{"formula": "orthorhombic CoPTe", "sg": "Pca2_1, orthorhombic", "case": "(010) face, 17.4 Å slab", "xc": "GW (G0W0 from PBE)", "calculated band gap [eV]": 0.8}
{"formula": "delta′-NbN", "sg": "P6_3/mmc, hexagonal", "xc": "HSE12", "calculated band gap [eV]": 0.0, "lab value": "NbN (phase not stated): band gap 0 eV (a metal, no gap)"}
{"formula": "IrCu3", "sg": "R-3m", "case": "(11-20) surface, 6.5 Å film", "xc": "HSE06", "calculated band gap [eV]": 0.0}
{"formula": "tetragonal Bi2CuO4", "sg": "I4/mmm, tetragonal", "case": "(100) face, 5.9 Å slab", "xc": "PBEsol", "calculated band gap [eV]": 0.0, "lab value": "bulk Bi2CuO4 (phase not stated): band gap 1.5 eV (photocathode material)"}
{"formula": "orthorhombic Ag2AuSn", "sg": "Cmcm, orthorhombic", "xc": "HSE12s", "calculated band gap [eV]": 0.0}
{"formula": "LiBeN", "sg": "P21/c", "xc": "N12", "calculated band gap [eV]": 2.7}
{"formula": "V2CSn MAX phase", "case": "(11-20) face, 6.2 Å slab", "xc": "HSE06", "calculated band gap [eV]": 0.0}
{"formula": "tetragonal SnGeSi4", "sg": "I-4m2, tetragonal", "xc": "r2SCAN", "calculated band gap [eV]": 0.5}
{"formula": "LaPrLi2In10", "sg": "I4/mmm", "xc": "optPBE-vdW", "calculated band gap [eV]": 0.0}
{"formula": "tetragonal Tl2CdGeS4", "sg": "I-42m, tetragonal", "case": "(100) face, 11.5 Å slab", "xc": "HSE06", "calculated band gap [eV]": 1.8}
{"formula": "AgGaTe2", "sg": "R3m", "case": "(11-20) surface, 8.9 Å film", "xc": "r2SCAN", "calculated band gap [eV]": 1.0, "lab value": "bulk AgGaTe2 (chalcopyrite, I-42d): band gap 1.31 eV (300 K, direct)"}
{"formula": "triclinic K2B4BiPO12", "sg": "P-1, triclinic", "xc": "r2SCAN+rVV10", "calculated band gap [eV]": 2.4}
{"formula": "Ga5N2P2Sb", "sg": "R3m", "case": "(11-20) surface, 7.3 Å film", "xc": "HSE06", "calculated band gap [eV]": 0.6}
{"formula": "ScPd4Au3", "sg": "I4/mmm", "case": "(100) surface, 8.2 Å film", "xc": "HSE06", "calculated band gap [eV]": 0.0}
{"formula": "tetragonal CrPO5", "sg": "P4/n, tetragonal", "xc": "HISS", "calculated band gap [eV]": 4.2}
{"formula": "rhombohedral Hf2ZnC", "sg": "R-3m, rhombohedral", "case": "(11-20) face, 8.1 Å slab", "xc": "r2SCAN+D3(BJ)", "calculated band gap [eV]": 0.0}
{"formula": "hexagonal VGaO3", "sg": "P6_3/mmc, hexagonal", "case": "(10-10) face, 5.5 Å slab", "xc": "HSE06", "remark": "doubtful", "calculated band gap [eV]": 2.7}
{"formula": "monoclinic InBr3", "sg": "C2/m, monoclinic", "case": "free-standing 2D crystal, number of layers: 1", "xc": "evGW0@PBEsol", "calculated band gap [eV]": 6.0}
{"formula": "quartz-type GeO2", "case": "(10-11) face, 10.3 Å slab", "xc": "HSE06", "calculated band gap [eV]": 2.4, "lab value": "bulk GeO2 (hexagonal, quartz type, P3121): band gap 6.6 eV"}
{"formula": "La2ZnPtO6", "sg": "P21/c", "xc": "rMS-RPBEl", "calculated band gap [eV]": 1.9}
{"formula": "CoSn", "case": "(10-10)-oriented slab, thickness: approx. 10 Å", "xc": "HSE06", "calculated band gap [eV]": 0.0}
{"formula": "orthorhombic SrThBr6", "sg": "Pmma, orthorhombic", "case": "free-standing 2D crystal, 2L", "xc": "r2SCAN+D3(BJ)", "calculated band gap [eV]": 2.8}
{"formula": "AlB2-type TaB2", "xc": "HISS", "calculated band gap [eV]": 0.0, "lab value": "band gap 0 eV (metallic, no gap)"}
{"formula": "rhombohedral PdAu2Zn2", "sg": "R-3m, rhombohedral", "xc": "r2SCAN", "calculated band gap [eV]": 0.0}